* cubic ZnSe, phosphorus-on-selenium substitution (P(Se)), total magnetic moment 0 μB for q = +1 and 1 μB for q = 0: DD-r2SCAN (remark: one vibration describes it poorly; from an extrapolated curve; such barriers missed their lab check, and real ones can be far lower) classical capture barrier from the configuration-coordinate curves (hole capture at charge 0) 0.30 eV
* MgO (space group Fm3̄m), missing magnesium atom next to a scandium-on-magnesium substitution (v(Mg)–Sc(Mg)), charge +1, spin 1, about C2v symmetry, nucleus: Mg with 6 O at 2.00 to 2.23 Å, 2.23 Å from the atom with the most spin, mean of 2 alike: DD-PBE0 on HSE06 geometries (remark: HSE06, which gave the structure, may spread the hole too far) quadrupole coupling eQVzz/h of ²⁵Mg 6.44 MHz, net spin on the atom (in its Voronoi cell) 0.009 electrons
* an extra Mo atom in amorphous Ge2As3Se5, charge +3, mean over cells' lowest sites: DFT-r2SCAN (remark: a learned potential made the glass; the guest binds to a flaw of the glass in some cells) Bader charge of Mo 1.08 e, net spin moment 2 μB
* (1̄11)-oriented monoclinic HfO₂ after surface hydroxylation (2.3 × 10¹⁴ terminal and 2.3 × 10¹⁴ bridging OH groups/cm²), surface O atom (bonded to H and Hf, and to Ti of the adsorbate; 0.1 Å above the adsorbate-free surface's top heavy atom) beside intact adsorbed TiF4, adsorbate coverage of 0.76 per nm²: PBEsol ΔSCF on r2SCAN+rVV10 geometries (remark: its lab check passed, but had no case like this) core-level O 1s binding energy (from the vacuum level of the adsorbate-free surface, calibrated to one measured line) 537.11 eV, core-level O 1s binding-energy shift (relative to the substrate's own line) 1.77 eV
* amorphous In-Ga-Zn-O (In:Ga:Zn = 1:1:2), O atom (bonded to 1 In, 2 Ga and 1 Zn; 3.10 Å from the defect) at interstitial H (charge -1; as H on metal; nearest metals Zn at 1.6 Å, Ga at 1.7 Å, Ga at 3.5 Å, In at 3.5 Å and In at 3.6 Å): HSE06 on r2SCAN geometries (remark: such values missed their lab check; a learned potential made the glass; usually not the lowest form at this charge) quadrupole coupling C_Q of ¹⁷O 3.88 MHz
* NiCp(NO) adsorbed on Ni/Si-terminated NiSi(111) precovered with 2.6 N(CH3)2 per nm², 1.16 nm² of surface per periodic cell: r2SCAN+rVV10//rev-vdW-DF2 (remark: the same calculation in rev-vdW-DF2 missed its lab check on clean surfaces; the layer rearranges into a higher form than its reference, and a lower one may exist; an adsorbed state may be short-lived) adsorption energy (negative if bound) -2.52 eV, change in adsorption energy from the clean surface (positive if weaker) 0.74 eV
* free-standing HfO₂ slab (parent phase: monoclinic P21/c, orientation: (1̄11), cation layers: 6), both faces carrying 2 H₂O each, Gd-doped (2 Gd for Hf, 1 V_O) per 44 Å² cell, dopants just beneath the outermost cation layer: LDA on r2SCAN+rVV10 geometries (remark: not checked against measurements) solution energy (taking up bixbyite Gd2O3 and giving off monoclinic HfO2) 0.391 eV per Gd
* amorphous In-Ga-Zn-O (In:Ga:Zn = 1:3:6), O atom (bonded to 1 In and 2 Ga; 3.62 Å from the defect) at an O vacancy (charge +2; the missing O was bonded to 1 Ga and 3 Zn; nearest metals Zn at 2.0 Å, Zn at 2.5 Å, Zn at 2.8 Å, Zn at 2.8 Å and Ga at 3.0 Å): DFT-r2SCAN (remark: such values missed their lab check; a learned potential made the glass; includes a lasting rearrangement of the glass) quadrupole coupling C_Q of ¹⁷O 5.16 MHz, field-gradient asymmetry η 0.29
* (100)-oriented freestanding β-Ga₂O₃ (C2/m) film 6 cation layers thick, Miller indices referred to a 12.2 × 3.0 × 5.8 Å cell, 2×1 surface cell, 5 H₂O adsorbed per 35 Å² cell on each surface: one-shot HSE06 on r2SCAN+rVV10 orbitals and geometries (remark: the same calculation in r2SCAN+rVV10 missed its lab check) surface energy (mean of both faces, relative to the crystal and free H2O at 0 K) -0.71 J/m², energy change from the bare film (per H2O taken up, negative if favorable) -0.549 eV
* (101̄0) surface of GaN with one OH bonded to each outermost gallium atom and one H to each outermost nitrogen atom, etch step *Ga + *NH + HF(g) + H2O(g) → *Ga-F + *NH-H + H2O(g) (HF splitting its H-F bond over Ga and NH, with H2O as the proton's relay), computational cell spanning 0.99 nm² in the surface plane: RPBE//r2SCAN+rVV10 (remark: not checked against measurements; other bonds change too) reaction energy (from the separated reactants to the separated products) -0.43 eV, reaction energy (from the separated reactants to the adsorbed products, before desorption) -0.70 eV, desorption energy of the gaseous product 0.26 eV
* excess B atom in non-crystalline Hf₄₁Si₁₁N₄₈, largest interstitial voids as initial sites, relaxed, arithmetic mean over sites: PBEsol on r2SCAN geometries (remark: the same calculation in r2SCAN missed its lab check; a learned potential made the glass; single hops understate the barrier to diffusion) barrier of the easiest single hop 0.79 eV, solution energy at the easiest hop's saddle (against bulk B) 1.30 eV
* amorphous In-Ga-Zn-O (In:Ga:Zn = 2:1:2), O atom (bonded to 1 Ga and 2 Zn; to 2 Ga and 2 Zn without the defect; 3.56 Å from the defect) at an O vacancy (charge +2; the missing O was bonded to 1 In, 1 Ga and 1 Zn; nearest metals Zn at 2.7 Å, Zn at 2.7 Å, Ga at 2.8 Å, In at 3.1 Å and Ga at 3.6 Å): DFT-r2SCAN (remark: such values missed their lab check; a learned potential made the glass; includes a lasting rearrangement of the glass) quadrupole coupling C_Q of ¹⁷O 4.10 MHz, field-gradient asymmetry η 0.18
* scission of surface-bound Al(CH₃)₃ into surface-bound Al(CH₃)₂ and CH₃ on the Al/Ru termination of RuAl(110): r2SCAN+rVV10//rev-vdW-DF2 (remark: this method puts whole depositions too far uphill; the slab's lower magnetic state isn't used) reaction energy (each species adsorbed separately) -0.41 eV
* complex of Pt(CH₂CHCH₂)Cl with Si(CH₂CHCH₂)(CH₃)₃ formed when Pt(CH₂CHCH₂)₂ and SiCl(CH₃)₃ exchange ligands in the gas phase, multiplicity: singlet: PBE0-D3(BJ)//ωB97X-D3(BJ) (remark: not checked against measurements) enthalpy at 298 K relative to the separated reactants -14.7 kJ/mol
* GaSb (space group F4̄3m), under equibiaxial tensile strain in the (111) plane, relaxed along the normal: DFT-r2SCAN lowest phonon frequency (over a small supercell's wavevectors without the translations, negative if imaginary, at 16% biaxial strain) 1.21 THz
* Si(110) surface with each topmost Si atom bonded to one F atom, etch step (*Si)(*SiF)2SiF + NH3(g) → (*Si)(*SiF)2Si(NH2) + HF(g) (NH3 replacing F), computational cell spanning 1.25 nm² in the surface plane: RPBE//r2SCAN+rVV10 (remark: r2SCAN+rVV10 missed its lab check on barriers) activation barrier (from the adsorbed state) 1.03 eV, transition-state energy (relative to the separated reactants) 0.84 eV, reverse barrier (from an intermediate) 0.72 eV, overall barrier (largest rise from any state to a later one, desorption included) 1.03 eV